{"formula": "non-crystalline InGaZnO4 formed by cooling at 3 kelvin per picosecond", "case": "O atom (neighbours Ga at 1.82 Å (which has 4 O), Ga at 1.84 Å (4 O), In at 2.23 Å (6 O); 2.35 Å from the defect) at interstitial H (charge -1; as H on metal; nearest metals Ga at 1.6 Å, Zn at 2.0 Å, Ga at 2.7 Å, Ga at 2.8 Å and Zn at 3.0 Å)", "xc": "LAK ΔSCF on r2SCAN geometries", "remark": "not checked against measurements; a learned potential made the glass; usually not the lowest form at this charge; without the cell's charged background, about 0.2 eV higher per unit of positive charge", "core-level O 1s binding-energy shift (relative to its element's mean in the defect-free film) [eV]": -0.01}
{"formula": "trisilylamine adsorbed on bare RuAl(110)", "case": "coverage 1.00 per nm², reacted: split into Si3NH4 (on Al and Ru) and 5 × H (on Ru), 5 Si-H bonds opened", "xc": "r2SCAN+rVV10", "nonlocal dispersion term of the adsorption energy [eV]": -0.72}
{"formula": "Pt5Al3", "sg": "Pbam", "case": "r2SCAN structure, axes c < a < b", "xc": "HSE06 + Boltzmann transport with a constant mean free path", "remark": "the same calculation in r2SCAN missed its lab check", "apparent carrier density from the size of the mean Hall coefficient at 295 K [×10²² cm⁻³]": 1.09, "Hall mobility at 295 K per nm of mean free path [cm²/(V s)]": 2.93}
{"formula": "the gas-phase dissociation SrO → Sr + O", "xc": "CCSD(T)//ωB97X-D3(BJ)", "remark": "not checked against measurements", "bond dissociation energy at 0 K [eV]": 4.11}
{"formula": "InGaZnO4 (R3m) with Sb on 6.25% of the Zn sites (7.7×10²⁰ cm⁻³)", "case": "crystal with Ga and Zn in separate layers, periodic array of neutral dopants, at the undoped r2SCAN lattice, site symmetry m, no spin-orbit coupling", "xc": "TASK on r2SCAN geometries", "remark": "the same calculation in HSE06 missed its lab check", "theoretical change in the band gap (undoped host with as many electrons in jellium) [eV]": -0.023, "rise of the absorption edge (undoped host with as many electrons in jellium) [eV]": 0.906, "optical effective mass (undoped host with as many electrons in jellium) [m_e]": 0.399, "unscreened plasma energy (undoped host with as many electrons in jellium) [eV]": 1.63}
{"formula": "gaseous ScH2(NH2)", "case": "name: amidodihydridoscandium", "xc": "binary-encounter-Bethe (BEB) theory on Hartree-Fock orbitals with an ωB97M-V threshold", "remark": "not checked against measurements; Hartree-Fock's electronic state may differ from DFT's", "peak total electron-impact ionization cross section [Å²]": 7.50, "electron energy at the peak of the ionization cross section [eV]": 66}
{"formula": "polar orthorhombic (Pca21) ZrO2 with Cd on 6.25% of the cation sites and compensating vacancies on 3.12% of the O sites", "case": "stress-free, one quasi-random Zr30Cd2O62 cell, single domain, axis 1 the long one and 3 along the polarization as counted from fluorite", "xc": "r2SCAN+rVV10", "remark": "not checked against measurements", "piezoelectric constant d33 [pm/V]": -1.9, "piezoelectric constant d31 [pm/V]": -1.0, "piezoelectric constant d32 [pm/V]": -3.8, "piezoelectric constant d15 [pm/V]": -1.6, "piezoelectric constant d24 [pm/V]": 8.0, "piezoelectric constant d33,f of a clamped film (along c) [pm/V]": -3.52}
{"formula": "the gas-phase dissociation nOctSH⁺ → CH3CH2CH2CH2CH2CH2CH2CH2S + H⁺", "case": "parent molecule: 1-octanethiol", "xc": "ωB97M-V//ωB97X-D3(BJ)", "remark": "not checked against measurements", "dissociation energy at 0 K [eV]": 8.44}
{"formula": "wurtzite Al0.67Sc0.33N alloyed with Mg and Si at 8.33% and 8.33% of the cation sites, respectively", "case": "stress-free, one quasi-random Al24Sc16Si4Mg4N48 cell", "xc": "r2SCAN+rVV10", "static permittivity perpendicular to c (at fixed strain)": 9.61, "static permittivity along c (at fixed strain)": 13.38}
{"formula": "clean Mo(110) surface", "case": "reaction MoCp2H2 → MoH(C5H5)2* + H* (MoCp2H2 = bis(cyclopentadienyl)dihydridomolybdenum) at a full inhibitor layer of (dimethylamino)trimethylsilane (bound by SiMe3(NMe2) → SiC5H14N* + ½ H2; 2.0 per nm²), less one molecule per cell,, 1.54 nm² cell", "xc": "optB88-vdW//r2SCAN+rVV10", "remark": "not checked against measurements", "reaction energy (from the separated reactants to the adsorbed products) [eV]": -3.11}
{"formula": "amorphous SiO2 bearing 4.1 OH groups per square nanometer", "case": "Si atom (in C2H8NSi; bonded to 2 H and N, and to O of the surface) of the adsorbed product of the step O-SiH(NMe2)2* → O-SiH2(NMe2)* + MeN=CH2 (earlier: SiH(NMe2)3 binds at O-H and loses NMe2 as HNMe2), coverage 0.69 per nm²", "xc": "r2SCAN ΔSCF on r2SCAN+rVV10 geometries", "remark": "its lab check passed, but had no case like this; one small patch, and a learned potential made the glass; the surface is metastable, as it has a lower form; the product may have lower forms", "core-level Si 2p3/2 binding energy (from the vacuum level of the adsorbate-free surface, calibrated to one measured line) [eV]": 107.63, "core-level Si 2p3/2 binding-energy shift (relative to the substrate's own line) [eV]": -1.23, "initial-state part of the Si 2p3/2 shift (relative to the substrate's own line) [eV]": -1.24, "final-state (screening) part of the Si 2p3/2 shift (relative to the substrate's own line) [eV]": 0.01}
{"formula": "gas-phase reaction AlHBr2 → AlBr2 + H", "xc": "a collision-limit estimate on ωB97M(2)//PBE0-D3(BJ)", "remark": "not checked against measurements", "log10 of an upper bound on the high-pressure rate constant in s⁻¹ (200 °C)": -21.5, "log10 of an upper bound on the high-pressure rate constant in s⁻¹ (300 °C)": -14.8, "log10 of an upper bound on the high-pressure rate constant in s⁻¹ (400 °C)": -10.2}